## Sn₄S₅ (space group No. 87)
r2SCAN+rVV10 results
555 nm reflectivity contrast between light polarizations: 9 points

## Ti7O9N2 (space group C2/m)
r²SCAN results
555 nm reflectivity contrast between light polarizations: 30 points

## Li₂Hf₆CON₆ (space group No. 225)
r²SCAN results
555 nm reflectivity contrast between light polarizations: 0 points

## Sc₇Ti₂TaN₁₀ (space group No. 12)
r²SCAN results
555 nm reflectivity contrast between light polarizations: 8 points

## LaCuAsO (space group No. 129)
r²SCAN results
555 nm reflectivity contrast between light polarizations: 14 points

## Ba₄Bi₃HgO₁₂ (space group No. 167)
r2SCAN+rVV10 results
555 nm reflectivity contrast between light polarizations: 1 points

## Y₂ZrN₃ (space group No. 12)
r²SCAN results
555 nm reflectivity contrast between light polarizations: 1 points

## In3Se2S2 (space group R-3m)
r2SCAN+rVV10 results
555 nm reflectivity contrast between light polarizations: 2 points

## Cs₈AlO₄ (space group No. 121), wavelength: 555, thickness: 200
r²SCAN results
555 nm reflectivity contrast between light polarizations: 1 points

## Sc₃ZrTiN₅ (space group No. 160)
r²SCAN results
555 nm reflectivity contrast between light polarizations: 3 points

## Tb₃PS₂ (space group No. 71)
r²SCAN results
555 nm reflectivity contrast between light polarizations: 6 points

## Cu₅NiGa₂S₈ (space group No. 111)
r²SCAN results
555 nm reflectivity contrast between light polarizations: 4 points

## La₄Se₄I (space group No. 87)
r2SCAN+rVV10 results
555 nm reflectivity contrast between light polarizations: 7 points

## Mg₅Hf₇Zr₂N₁₄ (space group No. 12)
r²SCAN results
555 nm reflectivity contrast between light polarizations: 4 points

## TlCu4S3 (space group P4/mmm)
r²SCAN results
555 nm reflectivity contrast between light polarizations: 0 points

## Tb₇P₂S₆ (space group No. 225)
r²SCAN results
555 nm reflectivity contrast between light polarizations: 0 points